{"compound": "α-LiAlO2", "space_group": "R-3m", "method": "r2SCAN", "density [g/cm³]": 3.42, "energy above competing phases [meV/atom]": -83, "cohesive energy [eV/atom]": 5.68, "measured": "density = 3.4 g/cm³ (α, theoretical density)"}
{"compound": "MgRhH (magnesium rhodium hydride)", "space_group": "Pmma", "method": "r2SCAN", "density [g/cm³]": 6.47, "energy above competing phases [meV/atom]": 9, "cohesive energy [eV/atom]": 3.62, "states at Fermi level [per eV per atom]": 0.31}
{"compound": "BaMgSi (barium magnesium silicide)", "space_group": "P4/nmm", "method": "r2SCAN", "density [g/cm³]": 3.71, "energy above competing phases [meV/atom]": -98, "cohesive energy [eV/atom]": 3.28, "states at Fermi level [per eV per atom]": 0.08, "measured": "density = 3.81 g/cm³ (anti-PbFCl type, directly measured density)"}
{"compound": "Nb-Ru-Zn compound NbRu2Zn", "space_group": "Fm-3m", "method": "r2SCAN", "density [g/cm³]": 10.32, "cohesive energy [eV/atom]": 5.45, "states at Fermi level [per eV per atom]": 0.821}